Simulation summary

HSE06 run on Mg4TeSe2S in P-4m2 finished: computed E_g = 2.81 eV
HSE06 run on Hg11Cd12CrO24 in Cm, No. 8 finished: computed E_g = 1.21 eV
TASK run on La2ZrO5 in Pnma, No. 62 finished: computed E_g = 5.23 eV
r2SCAN run on Ti2VMo2 in R-3m finished: computed E_g = 0.00 eV
QSGW run on ZrSnO3 in R-3 finished: computed E_g = 4.47 eV
r²SCANh run on Mg8Hg8Si16BiAs31 in P1, No. 1 finished: computed E_g = 1.47 eV
r2SCAN run on LuBi15V16O64 in I-4m2, No. 119, no spin finished: computed E_g = 2.92 eV
G0W0 with spin-orbit coupling run on Mg2CdSe3 in Cmc21 finished: computed E_g = 3.48 eV
HSE06 run on Sn5Se4 in P21/c, No. 14 finished: computed E_g = 0.35 eV
HSE06 run on Sn2Si2O7 in P-1, No. 2 finished: computed E_g = 4.02 eV
HSE06 run on Zn2HfO4 in P4122 finished: computed E_g = 4.64 eV
HSEsol run on Hf3ZrO8 in I-42m, No. 121 finished: computed E_g = 6.05 eV